Calculated properties

compound; space group; system; method; remark; result
a-InGaO (In:Ga = 1:5); -; "O atom (bonded to 3 Ga; 3.05 Å from the defect) at an O vacancy holding one H (charge -1; as H on metal; the missing O was bonded to 1 In and 2 Ga; nearest metals Ga at 1.7 Å, In at 1.8 Å, Ga at 2.2 Å, Ga at 3.2 Å and Ga at 3.3 Å)"; LAK on r2SCAN geometries; "such values missed their lab check; a learned potential made the glass; metals trap two of the electrons, and in HSE06 such forms are almost never as stable as charge +1"; ¹⁷O NMR quadrupolar coupling parameter C_Q 6.25 MHz
a-Ga₂O₃; -; "O atom (of a hydroxyl; neighbours Ga at 1.96 Å (which has 5 O), Ga at 2.05 Å (6 O), Ga at 2.14 Å (5 O); H at 0.992 Å; 0.99 Å from the defect) at interstitial H (charge +1; as a hydroxyl; nearest metals Ga at 2.4 Å, Ga at 2.4 Å, Ga at 2.5 Å, Ga at 2.5 Å and Ga at 2.6 Å)"; LAK ΔSCF on r2SCAN geometries; "a learned potential made the glass; without the cell's charged background, about 0.2 eV higher per unit of positive charge"; O 1s core-level shift (CLS) from the mean O binding energy in the pristine film 1.20 eV
gaseous n-Si4H10; -; name: tetrasilane; G0W0@ωB97X-D3(BJ)//ωB97X-D3(BJ); -; "negative of the energy of occupied level 7 relative to vacuum, counted from the highest, degenerate levels grouped 16.1 eV; negative of the energy of occupied level 8 relative to vacuum, counted from the highest, degenerate levels grouped 17.3 eV; negative of the energy of occupied level 9 relative to vacuum, counted from the highest, degenerate levels grouped 18.2 eV; negative of the energy of occupied level 10 relative to vacuum, counted from the highest, degenerate levels grouped 19.1 eV"
low-cristobalite SiO₂ (101) facet terminated by single silanols at 4.9/nm²; -; "Ge atom (in C6H18Cl2GeSbSi2; bonded to 2 Cl and Sb, and to O of the surface) of the adsorbed product of the step O-GeCl3* + Sb(SiMe3)3 → O-GeCl2(Sb(SiMe3)2)* + SiMe3Cl (earlier: GeCl4 binds at O-H and loses Cl as HCl), at a coverage of 0.61/nm²"; PBEsol ΔSCF on r2SCAN+rVV10 geometries; "its lab check passed, but had no case like this; a 3p hole stands in for the 3d one; the product may have lower forms; less sure, as electrons probably drifted into a level that the hole pulls down"; Ge 3d5/2 binding energy (referenced to the vacuum level of the adsorbate-free surface, calibrated to one measured line) 37.30 eV
Ge–Ge bond scission in the Ge model cluster GeH₂(GeH₃)–GeH₃ by F⁻(aq); -; 1 extra explicit H2O, 1 M etchant, direct path, no adduct; B3LYP-D4/C-PCM; "this method missed its lab check; with so few waters the barrier may be far off; ωB97M-V's barriers for Ge and SiGe are far above those from measured etch rates"; ΔG at 25 °C from the lower to the upper of the two points defining the ωB97M-V barrier 133.3 kJ mol⁻¹
a free-standing (101) film of 6 cation layers cut from tetragonal (P42/nmc) ZrO2; -; indexed on a 3.6 × 3.6 × 5.2 Å cell, bare, doped with 1 Y for Zr and 1 interstitial H per 45 Å² cell, dopants in the outermost cation layer; r2SCAN+rVV10; "not checked against measurements; the k-mesh can miss a band edge"; "ionization energy of the surface near the dopants 5.87 eV; IE (face away from the dopants) 7.14 eV; electron affinity E_ea of the film face nearer the dopant atoms 1.65 eV; E_EA at the face opposite the dopant side 2.91 eV; theoretical E_gap (counting any surface states) 4.2 eV"
antipolar o-Hf₀.₅Zr₀.₅O₂ (Pbca) with Ti substituted at 12.5% of the cation sites; -; in-plane cell vectors of the polar phase's (001) plane scaled by +2% biaxial strain, own orientation of lowest energy, one special quasi-random Hf₁₄Zr₁₄Ti₄O₆₄ cell; PBEsol; not checked against measurements; "pseudocubic lattice parameter, shortest axis 4.886 Å; intermediate pseudo-cubic cell parameter 5.092 Å; length of the longest pseudocubic cell edge 5.330 Å"
reaction Rh(EtCp)(CO)2* + H* → Rh(CO)2* + EtCpH* on Rh(111) precovered with 10.2 H per nm²; -; 1.57 nm² cell, EtCpH: 1-ethylcyclopentadiene; harmonic transition-state theory on r2SCAN+rVV10//rev-vdW-DF2; "the same calculation in rev-vdW-DF2 missed its lab check on clean surfaces' barriers; the barrier may be too high, as the path starts above the reactants' lowest state; the slab's lower magnetic state isn't used; may be too fast, as any rise to the separated fragments isn't counted"; "log10 of the forward rate constant in s⁻¹ at 200 °C, per site at unit coverages -6.4; log10 of the forward rate constant in s⁻¹ at 300 °C, per site at unit coverages -2.9; log10 of the forward rate constant in s⁻¹ at 400 °C, per site at unit coverages -0.4"
hexagonal wurtzite ZnO(0001) hydroxylated to 5.6 bridging OH per nm²; -; etch step *Zn + *OH + HF(g) + H2O(g) → *Zn-F + H2O(g) + H2O(g) (HF turning OH into H2O, with H2O as the proton's relay), 1.08 nm² surface cell; r2SCAN+rVV10; "other bonds change too; the polar slab has an unscreened field; the saddle covers only a later part of the step"; "Zn-F distance at the transition state (a bond that the reaction forms) 2.20 Å; transition-state O-H distance, shorter of the two bonds made 0.98 Å; transition-state O-H distance, longer of the two bonds made 0.98 Å; scissile F–H bond length in the transition structure 1.82 Å; scissile O–H bond length in the transition structure 1.84 Å; O-Zn distance at the transition state (a bond that the reaction breaks, shortest of 3) 2.07 Å"
monoclinic HfO₂; #14; (W_Hf + Mg_Hf) complex, charge -1, spin 1/2, about C1 symmetry, nucleus: O with 1 W at 1.86 Å, 1 Hf at 2.09 Å and 1 Mg at 2.30 Å, 1.86 Å from the atom with the most spin; PBEsol on HSE06 geometries; -; "¹⁷O A_iso 2.10 MHz; anisotropic part b of the ¹⁷O hyperfine interaction (A∥ = a_iso + 2b) -5.75 MHz; ¹⁷O NQCC -2.24 MHz; ∫(ρ↑ − ρ↓) dV over the atom's Voronoi cell 0.036 electrons"
thermal ALD of Ni on Ni(111) from Ni(dmap)2, then HCHO; -; doses: 10 Pa for 2 s then 100 Pa for 10 s, with 5 s purges, dmap: 1-dimethylamino-2-propoxide; a mean-field microkinetic model on optB88-vdW//rev-vdW-DF2 (worse than guessing on published processes); "this model missed its lab check; the model has no sink for the precursor's carbon, so any that stays limits growth; self-limited growth, with solid C favoured"; "net growth per cycle of nickel at a deposition temperature of 200 °C 6.2 atoms/nm²; net growth per cycle of nickel at a deposition temperature of 300 °C 17 atoms/nm²"
the reaction SiH2Cl2* → SiH2Cl* + Cl* on Si-terminated CoSi2(111) precovered with 0.7 iPr-dad per nm²; -; 1.49 nm² cell, iPr-dad: 1,4-diisopropyl-1,4-diazabutadiene; r2SCAN+rVV10//rev-vdW-DF2; not checked against measurements; ΔE_rxn (species adsorbed separately) -1.06 eV